Simulation summary

Nb3V2N5 (C2/m) was studied in PET-OMat-S (machine-learned potential) (remark: not the ground state), where its shear modulus (Hill average) equals 54.53 GPa, its Young's modulus (Hill average) equals 153.2 GPa, its Poisson's ratio (Hill average) equals 0.405, its longitudinal speed of sound in a polycrystal equals 6.817 km/s, its transverse speed of sound in a polycrystal equals 2.730 km/s and its elastic Debye temperature equals 424.2 K.

Within PET-OMAD-S (machine-learned potential), Si2CSn (Pmm2) is found to have a shear modulus (Hill average) of 28.58 GPa, a Young's modulus (Hill average) of 78.45 GPa, a Poisson's ratio (Hill average) of 0.372, a Vickers hardness (empirical estimate) of 4.315 GPa, a longitudinal speed of sound in a polycrystal of 5.614 km/s and a transverse speed of sound in a polycrystal of 2.530 km/s.

Within r²SCAN, Hg4S3Se (P3m1) (remark: doubtful) is found to have a shear modulus (Hill average) of 13.61 GPa, a Young's modulus (Hill average) of 37.76 GPa, an elastic constant C11 of 74.67 GPa, an elastic constant C12 of 50.91 GPa, an elastic constant C13 of 41.06 GPa and an elastic constant C33 of 86.91 GPa.

Within GFN1-xTB (tight binding), Ga2PAs (P3m1) (in the unit cell of In2PAs) is found to have a shear modulus (Hill average) of 25.85 GPa, a Young's modulus (Hill average) of 59.19 GPa, an elastic constant C11 of 65.31 GPa, an elastic constant C12 of 13.03 GPa, an elastic constant C13 of 6.75 GPa and an elastic constant C33 of 66.55 GPa.

Within MACE-MPA-0 (machine-learned potential), ScLuO3 (P-3m1) is found to have a shear modulus (Hill average) of 38.73 GPa, a Young's modulus (Hill average) of 107.6 GPa, an elastic constant C11 of 271.2 GPa, an elastic constant C12 of 150.8 GPa, an elastic constant C13 of 113.0 GPa and an elastic constant C33 of 193.4 GPa.

PtCuAl3 (P-3m1) was studied in EAM (force field) (remark: doubtful: it relaxed to a cell whose proportions differ from the given one's by over 8%), where its shear modulus (Hill average) equals 10.42 GPa, its Young's modulus (Hill average) equals 30.09 GPa, its elastic constant C11 equals 104.9 GPa, its elastic constant C12 equals 99.88 GPa, its elastic constant C13 equals 61.97 GPa and its elastic constant C33 equals 142.4 GPa.

NiPt6Ga (P4/mmm) was studied in SevenNet-0 (machine-learned potential), where its shear modulus (Hill average) equals 45.09 GPa, its Young's modulus (Hill average) equals 126.8 GPa, its elastic constant C13 equals 209.4 GPa, its elastic constant C33 equals 256.5 GPa, its elastic constant C44 equals 65.65 GPa and its highest zone-centre vibration of the computed cell equals 175.3 cm⁻¹.

Within GGA-PBE, In3PAs2 (P3m1) (remark: doubtful) is found to have a shear modulus (Hill average) of 24.54 GPa, a Young's modulus (Hill average) of 63.56 GPa, an elastic constant C11 of 87.71 GPa, an elastic constant C12 of 38.75 GPa, an elastic constant C13 of 28.04 GPa and an elastic constant C33 of 99.92 GPa.

Within MACE-MPA-0 (machine-learned potential), L12 ZrIr3 is found to have a shear modulus (Hill average) of 164.0 GPa, a Young's modulus (Hill average) of 409.9 GPa, an elastic constant C11 of 423.8 GPa, an elastic constant C12 of 197.5 GPa, an elastic constant C44 of 210.3 GPa and a Poisson's ratio (Hill average) of 0.250.

HfTi3Si8 (C222) was studied in PET-MAD-S 1.6 (machine-learned potential), where its shear modulus (Hill average) equals 105.0 GPa and its Young's modulus (Hill average) equals 248.0 GPa.

Within PBE+D3(BJ), MgGeN2 (P3m1) (remark: doubtful) is found to have a shear modulus (Hill average) of 64.63 GPa, a Young's modulus (Hill average) of 164.9 GPa, an elastic constant C11 of 219.0 GPa, an elastic constant C12 of 87.11 GPa, an elastic constant C13 of 56.85 GPa and an elastic constant C33 of 266.0 GPa.

Within GGA-PBEsol, cubic perovskite RbMgF3 (Pm-3m) is found to have a shear modulus (Hill average) of 47.07 GPa, a Young's modulus (Hill average) of 116.4 GPa, an elastic constant C11 of 130.9 GPa, an elastic constant C12 of 45.17 GPa and an elastic constant C44 of 50.11 GPa.

ZnHgSeTe (P3m1) (in the unit cell of CdHgSeTe) was studied in GGA-PBE (remark: doubtful), where its shear modulus (Hill average) equals 11.59 GPa, its Young's modulus (Hill average) equals 29.98 GPa, its elastic constant C11 equals 35.92 GPa, its elastic constant C12 equals 20.43 GPa, its elastic constant C13 equals 11.71 GPa and its elastic constant C33 equals 59.56 GPa.

hcp Fe was studied in PET-OMat-S (machine-learned potential), where its shear modulus (Hill average) equals 130.1 GPa, its Young's modulus (Hill average) equals 322.4 GPa, its elastic constant C11 equals 406.8 GPa, its elastic constant C12 equals 116.3 GPa, its elastic constant C13 equals 102.0 GPa and its elastic constant C33 equals 398.9 GPa. Measurements on Fe (Im-3m) find a Young's modulus of 197 GPa (refined iron). Measurements on Fe (alpha, bcc, Im-3m) find a shear modulus of 80.26 GPa.

Cs2SnI6 (Fm-3m) was studied in revPBE, where its shear modulus (Hill average) equals 1.92 GPa, its Young's modulus (Hill average) equals 4.94 GPa, its elastic constant C11 equals 5.90 GPa, its elastic constant C12 equals 2.77 GPa and its elastic constant C44 equals 2.20 GPa.

HgZnSe2 (P63mc) was studied in PET-OMat-S (machine-learned potential), where its shear modulus (Hill average) equals 19.00 GPa, its Young's modulus (Hill average) equals 50.24 GPa, its elastic constant C11 equals 70.70 GPa, its elastic constant C12 equals 36.02 GPa, its elastic constant C13 equals 30.68 GPa and its elastic constant C33 equals 88.45 GPa.

Fe5Ni (C2/m) was studied in PET-OMat-S (machine-learned potential), where its shear modulus (Hill average) equals 66.14 GPa, its Young's modulus (Hill average) equals 173.3 GPa, its Poisson's ratio (Hill average) equals 0.310, its longitudinal speed of sound in a polycrystal equals 5.454 km/s, its transverse speed of sound in a polycrystal equals 2.861 km/s and its elastic Debye temperature equals 421.2 K.

Cs2HgS2O6 (R-3m) was studied in MACE-MPA-0+D3(BJ) (machine-learned potential), where its shear modulus (Hill average) equals 7.23 GPa, its Young's modulus (Hill average) equals 20.36 GPa, its elastic constant C11 equals 70.87 GPa, its elastic constant C12 equals 58.91 GPa, its elastic constant C13 equals 21.92 GPa and its elastic constant C33 equals 34.80 GPa.

Within r²SCAN, open-framework Si (Si24) is found to have a shear modulus (Hill average) of 52.85 GPa, a Young's modulus (Hill average) of 131.3 GPa, a Poisson's ratio (Hill average) of 0.242, a Vickers hardness (empirical estimate) of 7.981 GPa and a longitudinal speed of sound in a polycrystal of 8.495 km/s. Measurements on Si (Fd-3m) find a Poisson's ratio of 0.23 (polycrystal), a microindentation hardness of 1150 kgf/mm² and a longitudinal speed of sound of 9.05 km/s. Measurements on Si (diamond cubic, Fd-3m) find a shear modulus of 63.7 GPa (300 K, square root of c44(c11-c12)/2 from single-crystal constants). Measurements on Si (phase not stated) find a Young's modulus of 165 GPa (melt-infiltrated phase in SiC/SiC composite matrix, nanoindentation).

Within SevenNet-l3i5 (machine-learned potential), RuPb2TaO6 (Fm-3m) is found to have a shear modulus (Hill average) of 70.33 GPa, a Young's modulus (Hill average) of 186.3 GPa, an elastic constant C11 of 323.1 GPa, an elastic constant C12 of 104.3 GPa and an elastic constant C44 of 51.91 GPa.

AgGaSTe (R3m) was studied in PET-MAD-S 1.6+D3(BJ) (machine-learned potential), where its shear modulus (Hill average) equals 13.12 GPa, its Young's modulus (Hill average) equals 36.10 GPa, its elastic constant C11 equals 77.09 GPa, its elastic constant C12 equals 44.54 GPa, its elastic constant C13 equals 29.14 GPa and its elastic constant C33 equals 75.58 GPa.

Mn2Fe5Ni (Amm2) was studied in PET-OMat-S (machine-learned potential), where its shear modulus (Hill average) equals 64.53 GPa and its Young's modulus (Hill average) equals 171.0 GPa.

Within MACE-MPA-0+D3(BJ) (machine-learned potential), LaSi2NbO8 (I-4m2) is found to have a shear modulus (Hill average) of 59.29 GPa, a Young's modulus (Hill average) of 159.8 GPa, an elastic constant C11 of 300.8 GPa, an elastic constant C12 of 50.13 GPa, an elastic constant C13 of 127.9 GPa and an elastic constant C33 of 421.8 GPa.

TaVC2 (P4/mmm) was studied in PET-OMat-S (machine-learned potential), where its shear modulus (Hill average) equals 190.3 GPa, its Young's modulus (Hill average) equals 471.1 GPa, its elastic constant C11 equals 551.3 GPa, its elastic constant C12 equals 208.9 GPa, its elastic constant C13 equals 136.1 GPa and its elastic constant C33 equals 630.3 GPa.